## three-N-backbonded Ga dangling bond plus NH2 near the interface between Si3N4 and the polar faces of GaN, 0.6 Å from the Si3N4/Ga-face GaN(0001) interface (interface 1), on the GaN side
DFT-r2SCAN results
remark: one site in one model; shallow levels aren't counted; a lower structure may be missing; its depth differs with its charge
defect charge q stable over the whole GaN bandgap: 0.00 e